Calculated properties

[PBEsol] zinc-blende GeSi in F-43m, interstitial Au, ordered model, charge +1 (remark: rough, as an atom is too loosely held to be harmonic): spring constant along the Au–Si axis for each of the 3 nearest Si atoms = 5.5 eV/Å², spring constant along the Au–Ge axis for each of the 3 nearest Ge atoms = 5.2 eV/Å²